First-principles data

LaTeF [P6<sub>3</sub>mc, No. 186] / WC (remark: doubtful: it includes the strain energy of another functional's geometry) / ΔE<sub>f</sub>: -2.52 eV atom⁻¹
ordered CdTe<sub>0.5</sub>Se<sub>0.5</sub> [P6<sub>3</sub>mc, No. 186] / DFT-PBE (remark: doubtful: it includes the strain energy of another functional's geometry) / ΔE<sub>f</sub>: -0.51 eV atom⁻¹
Mn2CuCoGe2 [P-6m2] / DFT-PBEsol (remark: doubtful: it includes the strain energy of another functional's geometry) / ΔE<sub>f</sub>: -0.08 eV atom⁻¹
WSeTe [P-6m2] / MACE-MPA-0+D3(BJ) (machine-learned potential) / ΔE<sub>f</sub>: -0.31 eV atom⁻¹
CdMgZn2Se2S2 [Cmm2], 1 + 1 superlattice / DFT-PBE / ΔE<sub>f</sub>: -0.85 eV atom⁻¹
GdScO3 [P-3m1], 4 + 4 superlattice / MACE-MPA-0 (machine-learned potential) / ΔE<sub>f</sub>: -3.53 eV atom⁻¹
ordered Cd<sub>0.5</sub>Zn<sub>0.5</sub>O [P3m1, No. 156] / PBE+D3 (remark: doubtful: it includes the strain energy of another functional's geometry) / ΔE<sub>f</sub>: -1.19 eV atom⁻¹
Co<sub>2</sub>NiPtGe<sub>2</sub>Si<sub>2</sub> [Pmm2, No. 25], 1 + 1 superlattice / DFT-PBE (remark: doubtful: it includes the strain energy of another functional's geometry) / ΔE<sub>f</sub>: -0.26 eV atom⁻¹
Ba<sub>2</sub>TaSnO<sub>6</sub> [P4/mmm, No. 123], 2 + 2 superlattice / MACE-MPA-0 (machine-learned potential) / ΔE<sub>f</sub>: -2.70 eV atom⁻¹
ordered HfSi<sub>0.5</sub>Ge<sub>0.5</sub>O<sub>4</sub> [Cmmm, No. 65], 2 + 2 superlattice / SevenNet-l3i5 (machine-learned potential) / ΔE<sub>f</sub>: -2.72 eV atom⁻¹
chalcopyrite silver gallium selenide / DFT-PBE (remark: doubtful: it includes the strain energy of another functional's geometry) / ΔE<sub>f</sub>: -0.46 eV atom⁻¹; vs experiment: formation enthalpy -239.4 kJ/mol (298 K, EMF)
Li2VS2 [Fmm2] / SCAN (remark: doubtful: it includes the strain energy of another functional's geometry) / ΔE<sub>f</sub>: -1.10 eV atom⁻¹